Simulation summary

r2SCAN+rVV10 predicts that HfO$_{2}$ in the polar orthorhombic Pca2_1 structure with Y replacing 6.25% and Ce replacing 3.12% of the cations, charge-balanced by vacancies on 1.56% of the O sites (zero external stress, one Hf$_{29}$Y$_{2}$CeO$_{63}$ SQS supercell, one domain, index 1 for the long axis and 3 for the polar axis, pointing along P relative to fluorite) (remark: not checked against measurements) has a piezo coefficient d33 of -2.1 pm/V, a piezo coefficient d31 of -1.8 pm/V, a piezo coefficient d32 of -2.2 pm/V, a piezo coefficient d15 of -1.8 pm/V, a piezo coefficient d24 of 6.8 pm/V and an effective d33,f of a film clamped by its substrate, along c of -3.45 pm/V.
r2SCAN+rVV10 gives Pca2₁ Hf$_{0.5}$Zr$_{0.5}$O$_{2}$ with 12.5% Eu on cation sites, compensated by vacancies on 3.12% of O sites (zero external stress, one Hf$_{14}$Zr$_{14}$Eu$_{4}$O$_{62}$ SQS supercell, one domain, index 1 for the long axis and 3 for the polar axis, pointing along P relative to fluorite) (remark: not checked against measurements) a piezo coefficient d33 of -1.6 pm/V, a piezo coefficient d31 of 1.9 pm/V, a piezo coefficient d32 of -3.3 pm/V, a piezo coefficient d15 of 3.8 pm/V, a piezo coefficient d24 of 9.9 pm/V and an effective d33,f of a film clamped by its substrate, along c of -2.19 pm/V.
r2SCAN+rVV10 gives Pca2₁ HfO$_{2}$ with 12.5% V on cation sites and 6.25% N on anion sites (zero external stress, one Hf$_{28}$V$_{4}$O$_{60}$N$_{4}$ SQS supercell, one domain, index 1 for the long axis and 3 for the polar axis, pointing along P relative to fluorite) (remark: not checked against measurements) a piezo coefficient d33 of -3.4 pm/V, a piezo coefficient d31 of -10.5 pm/V, a piezo coefficient d32 of 0.0 pm/V, a piezo coefficient d15 of -10.8 pm/V, a piezo coefficient d24 of 5.8 pm/V and an effective d33,f of a film clamped by its substrate, along c of -5.38 pm/V.
LDA gives polar orthorhombic ZrO$_{2}$ (space group Pca2_1) with 3.12% of the cations replaced by Al and 3.12% by V (zero external stress, one Zr$_{30}$AlVO$_{64}$ SQS supercell, one domain, index 1 for the long axis and 3 for the polar axis, pointing along P relative to fluorite) (remark: not checked against measurements) a piezo coefficient d33 of -3.0 pm/V, a piezo coefficient d31 of -3.1 pm/V, a piezo coefficient d32 of -3.0 pm/V, a piezo coefficient d15 of -3.7 pm/V, a piezo coefficient d24 of 13.5 pm/V and an effective d33,f of a film clamped by its substrate, along c of -5.04 pm/V.
LDA predicts that polar orthorhombic ZrO$_{2}$ (space group Pca2_1) with 6.25% of the cations replaced by Sr and 12.5% by Ta (zero external stress, one Zr$_{26}$Ta$_{4}$Sr$_{2}$O$_{64}$ SQS supercell, one domain, index 1 for the long axis and 3 for the polar axis, pointing along P relative to fluorite) (remark: not checked against measurements) has a piezo coefficient d33 of -1.9 pm/V, a piezo coefficient d31 of -1.1 pm/V, a piezo coefficient d32 of -4.0 pm/V, a piezo coefficient d15 of -0.4 pm/V, a piezo coefficient d24 of 13.4 pm/V and an effective d33,f of a film clamped by its substrate, along c of -3.62 pm/V.
PBEsol gives wurtzite AlN with Fe on 8.33% of the cation sites (stress-free, one quasi-random Al44Fe4N48 cell, single domain) (remark: the same calculation in r2SCAN+rVV10 missed its lab check; the gap is narrow, which makes responses unsure) a piezo coefficient d33 of 6.2 pm/V, a piezo coefficient d31 of -2.6 pm/V, a piezo coefficient d15 of -3.0 pm/V and an effective d33,f of a film clamped by its substrate, along c of 4.44 pm/V.
r²SCAN predicts that polar orthorhombic Hf$_{0.5}$Zr$_{0.5}$O$_{2}$ (space group Pca2_1) with 12.5% of the cations replaced by Sc and 6.25% by W (zero external stress, one Hf$_{13}$Zr$_{13}$Sc$_{4}$W$_{2}$O$_{64}$ SQS supercell, one domain, index 1 for the long axis and 3 for the polar axis, pointing along P relative to fluorite) (remark: not checked against measurements) has a piezo coefficient d33 of -2.3 pm/V, a piezo coefficient d31 of -7.7 pm/V, a piezo coefficient d32 of -2.2 pm/V, a piezo coefficient d15 of -6.9 pm/V, a piezo coefficient d24 of 6.5 pm/V and an effective d33,f of a film clamped by its substrate, along c of -4.64 pm/V.
PBEsol gives polar orthorhombic (Pca21) ZrO2 with Y on 6.25% of the cation sites and H on 3.12% of the anion sites (stress-free, one quasi-random Zr30Y2O62H2 cell, single domain, axis 1 the long one and 3 along the polarization as counted from fluorite) (remark: not checked against measurements) a piezo coefficient d33 of -2.5 pm/V, a piezo coefficient d31 of -1.7 pm/V, a piezo coefficient d32 of -3.1 pm/V, a piezo coefficient d15 of -2.5 pm/V, a piezo coefficient d24 of 9.2 pm/V and an effective d33,f of a film clamped by its substrate, along c of -4.11 pm/V.
r2SCAN+rVV10 gives polar orthorhombic Hf$_{0.5}$Zr$_{0.5}$O$_{2}$ (space group Pca2_1) with 6.25% of the cations replaced by Sc and 6.25% by P (zero external stress, one Hf$_{14}$Zr$_{14}$Sc$_{2}$P$_{2}$O$_{64}$ SQS supercell, one domain, index 1 for the long axis and 3 for the polar axis, pointing along P relative to fluorite) (remark: not checked against measurements; uncertain, as one strain is very soft; linear only in small strains; functionals disagree widely) a piezo coefficient d33 of 0.5 pm/V.
HSE06 gives Pca2₁ ZrO$_{2}$ with 12.5% Eu on cation sites, compensated by vacancies on 3.12% of O sites (zero external stress, one Zr$_{28}$Eu$_{4}$O$_{62}$ SQS supercell, one domain, index 1 for the long axis and 3 for the polar axis, pointing along P relative to fluorite) (remark: not checked against measurements; a more distorted form of the stress-free polar phase is lower; functionals disagree widely) a piezo coefficient d33 of -1.1 pm/V and an effective d33,f of a film clamped by its substrate, along c of -2.09 pm/V.
r2SCAN+rVV10 gives polar orthorhombic Hf$_{0.5}$Zr$_{0.5}$O$_{2}$ (space group Pca2_1) with 9.38% of the cations replaced by Y and 9.38% by V (zero external stress, one Hf$_{13}$Zr$_{13}$Y$_{3}$V$_{3}$O$_{64}$ SQS supercell, one domain, index 1 for the long axis and 3 for the polar axis, pointing along P relative to fluorite) (remark: not checked against measurements; the polar phase is strongly distorted; uncertain, as one strain is very soft; functionals disagree widely) a piezo coefficient d33 of -15.4 pm/V.
r²SCAN predicts that polar orthorhombic Hf$_{0.75}$Zr$_{0.25}$O$_{2}$ (space group 29) with a cation-site Ti fraction of 3.12% (zero external stress, one Hf$_{23}$Zr$_{8}$TiO$_{64}$ SQS supercell, one domain, index 1 for the long axis and 3 for the polar axis, pointing along P relative to fluorite) (remark: not checked against measurements) has a piezo coefficient d33 of -1.9 pm/V, a piezo coefficient d31 of -5.6 pm/V, a piezo coefficient d32 of -2.2 pm/V, a piezo coefficient d15 of -5.0 pm/V, a piezo coefficient d24 of 6.9 pm/V and an effective d33,f of a film clamped by its substrate, along c of -3.87 pm/V.
PBEsol predicts that Se-substituted polar orthorhombic Hf$_{0.5}$Zr$_{0.5}$O$_{2}$ (Pca2_1) with Se on 1.56% of the anion sites (zero external stress, one Hf$_{16}$Zr$_{16}$O$_{63}$Se SQS supercell, one domain, index 1 for the long axis and 3 for the polar axis, pointing along P relative to fluorite) (remark: not checked against measurements) has a piezo coefficient d33 of -2.2 pm/V, a piezo coefficient d31 of -2.5 pm/V, a piezo coefficient d32 of -2.0 pm/V, a piezo coefficient d15 of -1.7 pm/V, a piezo coefficient d24 of 8.6 pm/V and an effective d33,f of a film clamped by its substrate, along c of -3.67 pm/V.
LDA gives Pca2_1 ZrO$_{2}$:Mg with 3.12% Mg on the cation sublattice and 1.56% compensating plus 1.56% uncompensated V_O on the O sublattice (zero external stress, one Zr$_{31}$MgO$_{62}$ SQS supercell, one domain, index 1 for the long axis and 3 for the polar axis, pointing along P relative to fluorite) (remark: not checked against measurements) a piezo coefficient d33 of -4.2 pm/V, a piezo coefficient d31 of 0.5 pm/V, a piezo coefficient d32 of -2.9 pm/V, a piezo coefficient d15 of -1.3 pm/V, a piezo coefficient d24 of 10.9 pm/V and an effective d33,f of a film clamped by its substrate, along c of -5.06 pm/V.